Simulation summary

## Co16GeP5 (space group P-1)
GGA-PBE results
lattice constant a: 6.592 Å
b: 6.597 Å
lattice constant c: 6.691 Å

## wurtzite aluminum phosphide (space group P63mc), under biaxial strain of -3.6% in the (11-20) plane
MACE-MPA-0+D3(BJ) (machine-learned potential) results
volume: 19.5 Å3/atom

## ordered AlAs0.5P0.5 (space group Imm2)
PET-OMAD-S (machine-learned potential) results
lowest ω_opt(Γ) (< 0 if imaginary): 100.2 cm^-1

## Fe1 Mn6 Ni7 (space group P4/mmm)
GGA-PBE results
volume: 12.3 Å3/atom